Compound, System, Theory, Remark, gas-phase electronic contribution to the activation free energy at 25 °C [kJ mol⁻¹], Continuum solvation term of the activation Gibbs energy ΔG‡ at 25 °C [kJ mol⁻¹], Zero-point energy contribution to the Gibbs free energy of activation at 25 °C [kJ mol⁻¹], Entropy term (-TΔS) of the free energy barrier at 25 °C [kJ mol⁻¹]
breaking of the Mo–O bond in the MoO₃ model compound MoO₂(OH)-OMoO₂OH by the HO₂⁻ ion (its O–O bond remaining unbroken) under aqueous conditions, "with 3 extra explicit water molecules and 1 M etchant, route where the new group first attaches to the metal", ωB97M-V/SMD//B3LYP-D4, "this method missed its lab check; the metal has fewer neighbors than in many solids, so may react far more easily than its film; the metal may hold too few waters; ωB97M-V's barriers on metals are below measured ones; forms with a further bridge, which can be much lower, were left out", 70.9, -20.8, -0.7, 1.3